Simulation summary

Crystal  Space group  Functional  Result
Au2Ca2In3Zn  Cm  DFT-r2SCAN  heat of formation -0.60 eV atom⁻¹
GaO6OsSr2  Fm-3m  DFT-HSE06  theoretical band-gap energy 2.00 eV